Crystal  Symmetry  Case  Functional  Remark  Computed band gap [eV]  observed
rhombohedral FeLa2MgS6  R-3, rhombohedral  -  PBEsol+DMFT  -  0.24  -
rhombohedral Zn3Be2Se3Te2  R3m, rhombohedral  -  HSE06  -  1.90  -
Cd6S2SeTe3  Cm  +2% biaxial strain in the (001) plane, other dimensions held  HSEsol  -  1.06  -
Co2Ag2Ir3  Cm  -0.8% biaxial strain in the (001) plane  HSE06  doubtful: it relaxed to a cell whose proportions differ from the given one's by over 8%  0.00  -
orthorhombic Bi4AuPd5  Immm, orthorhombic  pressure: 2 GPa  r²SCAN  -  0.00  -
orthorhombic SbNO  I212121, orthorhombic  -  HSE06  -  2.60  -
orthorhombic Mn2WMgB4  Pmmm, orthorhombic  -  HISS  -  0.00  -
orthorhombic boron nitride  Fmm2, orthorhombic  -  TASK  -  4.91  BN (hexagonal (h-BN), P63/mmc): band gap 5.8 eV (reflection)
C12H24N2S2  P-1  at 1.5 GPa  r2SCAN+D3(BJ)  -  2.07  -
monoclinic C8H4N2Se2  P21/c, monoclinic  pressure: 0.5 GPa  HSE06+D3  -  3.67  -
orthorhombic CuPTe3  Cmc21, orthorhombic  same cell size and shape as CuAsTe3  HSE06  -  0.00  -
rhombohedral sodium yttrium oxide  R-3m, rhombohedral  -  HLE17  -  5.35  -
orthorhombic CdZnSn4Pb2Te8  Fmmm, orthorhombic  -  vdW-DF-C09  -  0.00  -
monoclinic Zr2Cu4Te5S  Cm, monoclinic  under biaxial strain of +3% in the (001) plane  evGW@r2SCAN  -  0.78  -
hexagonal Mo2Ta  P63/mmc, hexagonal  -  HSE06  -  0.00  -
tetragonal In2CaTe4  I422, tetragonal  -  LDA  -  0.63  -
monoclinic ordered Al0.5Ga0.5Te  Cm, monoclinic  under biaxial strain of +3% in the (001) plane  GLLB-SC  -  1.21  -
monoclinic Fe2Ca2N3  C2/m, monoclinic  -2.4% uniaxial deformation along [010]  SCAN+rVV10  -  0.00  -
tetragonal Zn4Sr2GeSi3  P-4m2, tetragonal  under biaxial strain of +2% in the (001) plane  HSE06  -  0.00  -
Ag2ZnSnS3Te  Cm  +4.5% shear strain between [100] and [010]  HSE06  -  0.96  -
triclinic GaIn2Zn2Ge  P1, triclinic  (001) in-plane biaxial strain of +1.6%, no out-of-plane cell relaxation  HSE06  -  0.00  -
tetragonal NiNbTa  P4/nmm, tetragonal  same cell size and shape as TaNbPd  GGA-PBEsol  -  0.00  -
hexagonal neptunium mononitride  P63/mmc, hexagonal  -  HSE06  -  0.00  NpN (phase not stated): band gap 0 eV (metallic, no gap)
monoclinic BiAuSrSe3  P21/m, monoclinic  -  HSE06  -  0.00  -